First-principles data

r2SCAN+D4 gives CuNbBr6 in R-3 a ρ_calc of 5.02 g/cm³ and an energy relative to the most stable decomposition products of 41 meV/atom.
r2SCAN meta-GGA predicts that rhombohedral LiAsSe2 in No. 148 has a ρ_calc of 4.11 g/cm³, an energy relative to the most stable decomposition products of 13 meV/atom and a cohesion energy of 3.00 eV per atom.
r2SCAN+rVV10 gives rhombohedral CoSnC4O4Cl3 in No. 146 a ρ_calc of 2.61 g/cm³, an energy relative to the most stable decomposition products of 247 meV/atom and a cohesion energy of 5.05 eV per atom.
r2SCAN meta-GGA gives monoclinic PdAlS2 in No. 11 a ρ_calc of 4.41 g/cm³, an energy relative to the most stable decomposition products of 178 meV/atom, a cohesion energy of 4.14 eV per atom and a density of states at the Fermi level of 0.31 per eV per atom.
r2SCAN+rVV10 gives trigonal ThGeI6 in No. 163 a ρ_calc of 5.43 g/cm³, an energy relative to the most stable decomposition products of 57 meV/atom and a cohesion energy of 3.32 eV per atom.
r2SCAN+rVV10 gives monoclinic Cs3Rb3Au2(N3)4 in No. 10 a ρ_calc of 4.40 g/cm³, an energy relative to the most stable decomposition products of 39 meV/atom and a cohesion energy of 3.73 eV per atom.
r2SCAN+rVV10 predicts that monoclinic KNaV2O6 in No. 15 has a ρ_calc of 2.98 g/cm³, an energy relative to the most stable decomposition products of -12 meV/atom and a cohesion energy of 5.46 eV per atom.
r2SCAN+D4 predicts that CdZn(OH)4 in Pm has a ρ_calc of 4.67 g/cm³ and an energy relative to the most stable decomposition products of 44 meV/atom.